Computed values

With ωB97M-V//r2SCAN+rVV10, we obtain for the reaction OctPO3H2 → C8H18O3P* + H* (by O-H scission, opening one of the surface's Si-O bonds; OctPO3H2 = octylphosphonic acid) on SiOCH, modeled as methylated amorphous SiO$_{2}$ with 2.8 Si-CH$_{3}$ and 1.4 OH per nm² (A = 2.90 nm² per cell) (remark: r2SCAN+rVV10 missed its lab check on barriers; one patch of a glass that a learned potential made; the slab may have a lower form) an activation barrier relative to the adsorbed state of 1.41 eV and an energy of the transition state with respect to the separated reactants of -0.11 eV.
Calculations on the etch step Cl2(g) → Cl (on a further Si) + Cl (on the site's own Si and its neighbour H), with the surface's Si-H (the named bond) parted (the first reaction of Cl2 near the Si-H end group's bond of (*Si)(*SiH)2SiH) on H-terminated Si(110) (one H per surface Si atom) (simulation cell of 1.25 nm²) with HSE06-D3(BJ)//r2SCAN+rVV10 (remark: r2SCAN+rVV10 missed its lab check on barriers; a lower path may exist; another bond may react more easily) yield an E$_{a}$ (from the adsorbed state) of 0.47 eV, an energy of the transition state with respect to the infinitely separated reactants of 0.28 eV and an E$_{a}$ (reverse) of 0.71 eV.